the reaction Al(N(CH3)2)2(dmap)* → Al(N(CH3)2)2* + dmap* on Al/Ni-terminated NiAl(110) (dmap: 1-dimethylamino-2-propoxide) was studied in RPBE//rev-vdW-DF2 (remark: this method puts whole depositions too far uphill), where its ΔE$_{rxn}$ (species adsorbed separately) equals 0.38 eV.
Within RPBE//rev-vdW-DF2, CHCCHCHC* dissociation into CHCHC* + CHC* on the nitrogen-terminated (10$\bar{1}$1) surface of ε-TaN (remark: not checked against measurements) is found to have a ΔE$_{rxn}$ (species adsorbed separately) of -0.01 eV.